Computed values

Crystal	Symmetry	Case	Functional	Remark	Result	experiment
Ag4Cd	Immm	-	PET-MAD-S 1.6 (machine-learned potential)	-	formation energy 0.0 eV per atom	-
tetragonal LaScSb	P4/nmm	-	DFT (LDA)	-	calculated energy band gap 0.0 eV	-
monoclinic K2NaH2F	Cm	(001) in-plane biaxial strain of +2.4%	DFT-r2SCAN	-	mean atomic volume 19 Å3/atom	-
tetragonal Pd2AuZn3	P4/mmm	(001) in-plane biaxial strain of +1.5%	DFT-HSE06	-	N(E) within ~0.2 eV of EF 0.236 states/eV per atom; energy relative to the unstrained structure 2.169 meV/atom; mean in-plane normal stress in the tension-positive convention -0.024 GPa	-
tetragonal Cs2TeBr4I2	I4/mmm	-	DFT-HSE06	-	calculated lowest direct bandgap 2.666 eV; hole effective mass (harmonic mean over directions) 1.129 mₑ; shear modulus (VRH average) 4.36 GPa; VRH Young's modulus 11.07 GPa; Hill-averaged Poisson ratio 0.269; aggregate compressional wave velocity VP 1.810 km s⁻¹	-
monoclinic Ca2MgTeS2	C2/c	-	r2SCAN+D3(BJ)-ATM	-	hole effective mass (harmonic mean over directions) 0.519 mₑ	-
GaBAs2	P3m1	-1.2% biaxial strain in the (0001) plane	DFT-PBEsol	-	energy relative to the unstrained structure 3.593 meV/atom; mean in-plane normal stress in the tension-positive convention -2.697 GPa	-
Hf2Ge	I4/mcm	+3% shear strain between [001] and [110]	r2SCAN+rVV10	-	N(E) within ~0.2 eV of EF 0.322 states/eV per atom	-
tetragonal HfZrGe2O8	I-4m2	-	DFT-r2SCAN	-	static dielectric constant ε0 14	-
tetragonal Hf4NiGe	I422	-	DFT-PBEsol	-	frequency of the lowest Γ-point optical mode (negative values denote imaginary frequencies) 49.43 cm-1	-
3R-molybdenum(IV) selenide	-	(0001) in-plane biaxial strain of +2.4%	rev-vdW-DF2	-	energy relative to the unstrained structure 14.34 meV/atom; mean in-plane normal stress in the tension-positive convention 4.638 GPa	-
tetragonal MgScY	I4mm	-	DFT-PBEsol	doubtful: the average over energy may be far from the value at the Fermi level itself, and can even change the other way	N(E) within ~0.2 eV of EF 1.607 states/eV per atom	-
NbTa4	I4/mmm	-	SevenNet-0 (machine-learned potential)	-	mean atomic volume 18 Å3/atom	-
tetragonal Mg2Y3Hf	P4/mmm	-	rMS-RPBEl	-	formation energy 0.0 eV per atom	-
tetragonal CdSiN2	I-42d	(001)-plane biaxial strain: +2.4%, cell clamped out of plane	DFT-r2SCAN	-	frequency of the lowest Γ-point optical mode (negative values denote imaginary frequencies) 116.8 cm-1; average electronic part of the relative permittivity 5.532; orientationally averaged refractive index in the long-wavelength limit 2.352; birefringence Δn (ne − no) -0.070	-
Zr2Ta3Al	Cmmm	-	r2SCAN+rVV10	-	N(E) within ~0.4 eV of EF 1.097 states/eV per atom	-
monoclinic CsAgAsCl6	C2	+0.5% axial strain in the [001] direction	DFT-HSE06	doubtful: the average over energy may be far from the value at the Fermi level itself, and can even change the other way	N(E) within ~0.2 eV of EF 0.489 states/eV per atom	-
tetragonal Li2O (lithia)	P4_2/mnm	-	AFQMC	-	atomization energy per atom 3.960 eV per atom	Li2O (antifluorite, Fm-3m): cohesive energy 279.5 kcal/mol
orthorhombic Sc2GeO5	Cmc2_1	cell parameters taken from Sc2SiO5	DFT-HSE06	-	mean NN distance 1.874 Å; average distance from the Ge site to its 4 nearest neighbors 1.738 Å	-
monoclinic SrZnAl2O5	C2	-	RPA@r2SCAN	-	formation energy -2.8 eV per atom	-
hexagonal Mg2ZnO3	P-6m2	(0001) in-plane biaxial strain of +2%	rigid-ion Morse (force field)	-	mean atomic volume 11 Å3/atom	-
tetragonal PbLaO2Br	I4mm	-	DFT-r2SCAN	-	mean atomic volume 22 Å3/atom	-
trigonal BeHgZnS3	P3m1	-	DFT-PBEsol	-	frequency of the lowest Γ-point optical mode (negative values denote imaginary frequencies) 31.10 cm-1; directionally averaged lattice thermal conductivity κL at room temperature 2.191 W/m·K; phonon thermal conductivity perpendicular to the c-axis at room temperature 2.959 W/m·K; phonon thermal conductivity along the c-axis at room temperature 0.655 W/m·K; mean κ_lat of the monoisotopic crystal at room temperature 2.249 W/m·K	-
CoGe	Pnma	-	PET-OMAD-S (machine-learned potential)	-	mean atomic volume 13 Å3/atom	-